Computed values

amorphous HfO2 with 6.7 OH/nm², reaction Hf(NMe2)4 → HfC8H24N4(H)* (in which the surface's O-H bond parts, with what it took from the surface in brackets; Hf(NMe2)4 = tetrakis(dimethylamido)hafnium) at a full inhibitor layer of octylphosphonic acid (bound by OctPO3H2 + OH* → PC8H17O3* + H* + H2O; 5.0 per nm²), 1.19 nm² surface unit cell, gas-phase pressure of 10 Pa by transition-state theory on HSE06-D3(BJ)//r²SCAN+rVV10 (remark: not checked against measurements; from a constrained structure, not a true saddle; one patch of a glass that a learned potential made; the final products' energy is unknown; the reference layer relaxed to a lower form; with estimated vibrations) → log10 of the net rate per site in s⁻¹ at 150 °C, for this reaction in the absence of competing ones -121.9, log10 of the net rate per site in s⁻¹ at 250 °C, for this reaction in the absence of competing ones -99.7, log10 of the net rate per site in s⁻¹ at 350 °C, for this reaction in the absence of competing ones -84.5